crystal	space group	theory	result
Zr3N3IF3	P-1	HSE06	calculated band gap 1.49 eV
tetragonal LaMnSb2 (lanthanum manganese antimonide)	P4/nmm	r2SCAN+rVV10	volume 26.4 Å3/atom